optB88-vdW//rev-vdW-DF2 predicts that the surface reaction Mo(C6H6)(CO)3* → Mo(cyclo[CCHCHCHCHCH])(CO)3* + H* on Mo(110) with a preadsorbed C6H6 coverage of 1.7 per nm² (supercell area of 1.75 nm²) (remark: the same calculation in rev-vdW-DF2 missed its lab check on clean surfaces' barriers; the barrier may be too high, as the path starts above the reactants' lowest state; the clean surface's value is doubtful; it binds differently on the clean surface) has a ΔΔE_TS (covered − clean, each vs. gas phase) of 0.85 eV. r²SCAN+rVV10//rev-vdW-DF2 predicts that the reaction Ru(CH2CHCH2)2(cod)* + O* → Ru(CH2CHCH2)(CH2CCH2)(cod)* + OH* on Ru(0001) precovered with 7.5 O per nm² (1.59 nm² cell, cod: 1,5-cyclooctadiene) (remark: the same calculation in rev-vdW-DF2 missed its lab check on clean surfaces' barriers; the clean surface's cell may differ in width) has a ΔΔE_TS (covered − clean, each vs. gas phase) of 1.06 eV. r²SCAN+rVV10//rev-vdW-DF2 gives the reaction Ir(C2H4)2(Cp)* + O* → Ir(cyclo[CCHCHCHCH])(C2H4)2* + OH* on Ir(111) precovered with 7.4 O per nm² (1.61 nm² cell) (remark: the same calculation in rev-vdW-DF2 missed its lab check on clean surfaces' barriers; the clean surface was searched harder than the layer; the clean surface's cell may differ in width) a ΔΔE_TS (covered − clean, each vs. gas phase) of 0.55 eV. RPBE//rev-vdW-DF2 predicts that the reaction Rh(acac)3* → Rh(CH3C(O)CHC(CH2)O)(acac)2* + H* on Rh(111) precovered with 15.9 Zn per nm² (1.57 nm² cell, acac: acetylacetonate) (remark: it binds differently on the clean surface) has a ΔΔE_TS (covered − clean, each vs. gas phase) of 1.49 eV. optB88-vdW//rev-vdW-DF2 gives Si2H6* → SiH3SiH2* + H* on Ni/Si-terminated NiSi(111) with 1.9 (Cp) per nm² already adsorbed (supercell area of 1.54 nm²) (remark: the same calculation in rev-vdW-DF2 missed its lab check on clean surfaces' barriers; getting through the layer probably has a higher barrier; it binds differently on the clean surface; the clean surface's cell may differ in width; the clean surface's value is doubtful) a ΔΔE_TS (covered − clean, each vs. gas phase) of -0.01 eV.